According to r2SCAN meta-GGA, Dy$_6$Pt$_2$O (P2$_1$/c, no. 14) (remark: without scattering by electrons or spins; metallic, and in good metals electrons carry most of the heat; the lattice part leaves out scattering by electrons, so may be too high) has a κ$_{lat}$ along the a axis at 300 K from the phonon Boltzmann equation in r2SCAN of 1.10 W/(m K), a BTE-calculated b-direction phonon thermal conductivity κ$_{ph}$ at 300 K in r2SCAN of 1.16 W/(m K), a c-axis lattice thermal conductivity at 300 K from the Boltzmann transport equation with r2SCAN of 1.02 W/(m K), an average lattice thermal conductivity κ$_L$ at 300 K without isotope scattering (Boltzmann transport equation, r2SCAN) of 1.09 W/(m K) and a κ$_L$ along the highest-κ direction at 300 K (r2SCAN, BTE) of 1.16 W/(m K).

According to r2SCAN meta-GGA, Eu2Os2B2C (C2/m) has a density of 10.28 g cm⁻³, an energy relative to competing phases of -15 meV atom⁻¹, a cohesive energy per atom of 6.17 eV per atom and a Fermi-level density of states of 0.63 per eV per atom.